Computed values

At the r2SCAN+rVV10 level, tetragonal Ni3P(110) on a cubic BaF2(110) substrate shows a closest atomic contact across the interface of 2.05 angstrom and an interface dipole (ID) of 1.93 eV.
According to r2SCAN+rVV10 with HSE06 band edges, Im-3m V(110) on Ia-3 Lu2O3(110) (remark: this method failed a lab check: a barrier's change between two metals on one substrate) has an E_c − E_F at the interface of 1.14 eV and an E_F − E_v at the interface of 4.58 eV.
At the r²SCAN level, double perovskite Gd2ZnTiO6 shows a heat of formation of -3.24 eV atom⁻¹.
At the r2SCAN+D4 level, skippenite (Bi2TeSe2) (space group R-3m, rhombohedral) shows a D_calc of 7.48 g cm⁻³ and an energy relative to competing phases of 41 meV atom⁻¹. As measured, Bi2TeSe2 (R-3m) has a density of 7.94 g/cm³ (skippenite, calculated from X-ray cell).
According to r2SCAN with HSE06 band edges, an IrSi/CdTe(001) Schottky contact (remark: this method failed a lab check: a barrier's change between two contacts on one III–V crystal; this method failed a lab check: a barrier's change between two nitrides or other such compounds on Si or Ge) has an E_c − E_F at the interface of 0.212 eV and an E_F − E_v at the interface of 1.03 eV.
At the HSE06 with spin–orbit coupling level, In0.5Ga0.5P/In0.5Al0.1875Ga0.3125As0.8125P0.1875 on GaAs(001) shows a ΔE_c (second layer relative to the first layer) of -0.286 eV, a ΔE_v (first layer relative to the second layer) of -0.436 eV, a calculated bandgap of the first layer of 1.94 eV and a calculated bandgap of the second layer of 1.22 eV.
According to r2SCAN+rVV10 with HSE06 band edges, the orthorhombic Sr2Ta2O7(010)/cubic SrTiO3(110) heterojunction has a ΔE_v (film relative to the substrate) of -0.747 eV and a ΔE_c (film relative to the substrate) of 0.275 eV.
At the r2SCAN+rVV10 level, CdSe2O5 (space group C2/c) shows a heat of formation of -1.02 eV atom⁻¹. Experiment gives CdSe2O5 (phase not stated) a formation enthalpy of -827.7 kJ/mol (298 K, approximate, derived from dissolution enthalpy, acid solution calorimetry).
At the r2SCAN+rVV10 with HSE06 band edges level, tetragonal ZnSnP2(100) contacted by orthorhombic Y3Ge5(011) (remark: this method failed a lab check: a barrier's change between two metals on one substrate) shows an E_c − E_F at the interface of 0.993 eV and an E_F − E_v at the interface of 0.724 eV.
At the r2SCAN+rVV10 level, rutile RuO2(110) on a fcc Au(100) substrate, lattice match 2 shows a work of separation of 1.33 J/m2, a closest atomic contact across the interface of 2.16 angstrom and a contact potential difference (CPD) of 0.376 eV.
At the r2SCAN+rVV10 level, tetragonal Sn(100) on a hexagonal K3As(0001) substrate (remark: this method failed a lab check: work of separation) shows a work of separation of 0.796 J/m2.
At the r2SCAN+rVV10 level, I-4 Cu2ZnGeTe4(100) on P42/ncm AuBr(001), fit 2 shows a work of separation of 0.169 J/m2, a closest atomic contact across the interface of 3.63 angstrom and an interface dipole (ID) of 0.136 eV.
At the r2SCAN+rVV10 with HSE06 band edges level, a film of W(110) on CaF2(110) shows an E_c − E_F at the interface of 3.44 eV.
According to r2SCAN+rVV10, orthorhombic MoO3(100) on a cubic GeTe(100) substrate has a work of separation of 0.473 J/m2, a closest atomic contact across the interface of 1.89 angstrom and an interface dipole (ID) of 2.24 eV.
According to r2SCAN+rVV10 with HSE06 band edges, Fm-3m SrS(100) on Pm-3m BaSnO3(110), fit 4 has a ΔE_v (film relative to the substrate) of 2.15 eV and a ΔE_c (film relative to the substrate) of 2.98 eV.
At the r2SCAN+rVV10 with HSE06 band edges level, the cubic MgS(100)/cubic SrO(100) heterojunction, lattice match 2 shows a ΔE_v (film relative to the substrate) of 0.357 eV and a ΔE_c (film relative to the substrate) of -0.584 eV.